Calculated properties

r²SCAN gives Bi3O9SbTi in P21 a max. polar LO freq. of 841 1/cm.
r²SCAN gives Bi2ScInO6 in R3 a max. polar LO freq. of 645 1/cm.
r²SCAN gives LaO4Sb in P21/c a max. polar LO freq. of 718 1/cm.
r²SCAN gives Be2Si2AsP3 in C2 a max. polar LO freq. of 606 1/cm.
r2SCAN and r2SCAN+rVV10 predicts that Ba2BiCa2OSb in I4mm has a max. polar LO freq. of 330 1/cm.
r2SCAN and HSE06 predicts that CaFeOS in P63mc has a max. polar LO freq. of 684 1/cm.
r²SCAN gives BaAgAuS2 in Cmme a max. polar LO freq. of 346 1/cm.
r2SCAN and r2SCAN+rVV10 predicts that In2S3 in P61 has a max. polar LO freq. of 361 1/cm.
r²SCAN gives Ag2GeS3 in Cc a max. polar LO freq. of 434 1/cm.
r²SCAN gives α-quartz-type AsBO4 a max. polar LO freq. of 1130 1/cm.
r2SCAN and r2SCAN+rVV10 gives CdMgSe2 in Cm a max. polar LO freq. of 322 1/cm.
r2SCAN and r2SCAN+rVV10 predicts that BiCO3 in R-3m has a max. polar LO freq. of 1528 1/cm.
r²SCAN predicts that Sr4PdO6 in R-3c has a max. polar LO freq. of 566 1/cm.
r2SCAN and r2SCAN+rVV10 gives IrS4Sb in C2/m a max. polar LO freq. of 365 1/cm.
r2SCAN and r2SCAN+rVV10 predicts that As2Ba2Ca2O in I4/mmm has a max. polar LO freq. of 375 1/cm.
r²SCAN gives Mo3O12Y2 in Pba2 a max. polar LO freq. of 1005 1/cm.